GeTa2Te4 (Pnnm) by r2SCAN+rVV10 → total magnetic moment per atom 0.00 μB/atom
La8Pd9Se12 (I-42d) by r2SCAN → ΔE_f -1.49 eV/atom
Cu4NiAl3S8 (P-4) by r2SCAN → shear elastic modulus 38 GPa, tensile modulus 99 GPa
TaPt2 (Cmcm), (130) surface by r2SCAN → surface energy per unit area 2.24 J/m2
Sc2SnTe (P4/nmm), (0 0 1) facet by r2SCAN → work function 3.61 eV
MgBeSi2C3 (P6_3/mmc) by r2SCAN → density 3.08 g/cm^3, energy relative to competing phases 95 meV/atom, E_coh per atom 5.52 eV/atom
Si2OS3 (I4_1/acd) by a learned potential, on a structure that the potential relaxed and DFT didn't → volume of the MLFF-optimized structure without DFT optimization 22.34 Å³/atom, formation energy from a machine-learning potential on its own relaxed structure without DFT relaxation -1.331 eV/atom, ML-potential decomposition energy (negative if stable, structure relaxed by the potential and not by DFT) 57 meV/atom
ZrTe2O8 (P2) by r2SCAN → total magnetic moment per atom 0.00 μB/atom
NbGe2 (P6_222) by r2SCAN+rVV10 → shear elastic modulus 120 GPa, tensile modulus 288 GPa
IrOsSbTeSeS (Pc) by r2SCAN → bulk elastic modulus 151 GPa
BiRuS (P21/c), (100) surface by r2SCAN → surface energy per unit area 0.94 J/m2
NiPtSi2 (P21/m), (111) surface by RPBE (remark: on (111), nearest to Ni and Si) → E_ads(dissociated H2, adjacent fragments, RPBE) -0.31 eV
AgWO3 (Pm-3m), (1 1 1) facet by r2SCAN → surface energy per unit area 0.98 J/m2
ScZrGe2 (I41md) by r2SCAN+rVV10 → density 6.23 g/cm^3, energy relative to competing phases 11 meV/atom, E_coh per atom 5.48 eV/atom, density of states at the Fermi energy 0.36 per eV per atom
Ni3Ga2Al (Cmmm) by PBEsol → atomic volume 11.8 Å³/atom
La2CuAlO6 (P21/c) by r2SCAN → ΔE_f -2.93 eV/atom
Ge2TeSe (R3m), (11-20) surface by r2SCAN+rVV10 → surface energy per unit area 0.50 J/m2
MgMo5Zn4Ga10 (I4/m), (120) surface by r2SCAN → surface energy per unit area 1.76 J/m2
Ba2LaIn4B4N4 (Fmm2) by r2SCAN → calculated E_g 0.00 eV
NaTaSe2 (P6_3/mmc) by r2SCAN → bulk elastic modulus 71 GPa
MgHf12PbGe4C6 (P-6) by r2SCAN → ΔE_f -0.81 eV/atom
SrEr2Te4 (R-3m), carriers: electrons by HSE06 (remark: without spin-orbit coupling) → HSE06 minimum same-k energy spacing from the lowest conduction band to the next near the conduction band minimum (up to 5 eV) 0.62 eV
Sr11Ge4N6 (P4/nbm) by r2SCAN → shear elastic modulus 33 GPa, tensile modulus 80 GPa
TiS2 (P-3m1) by r2SCAN → total magnetic moment per atom 0.00 μB/atom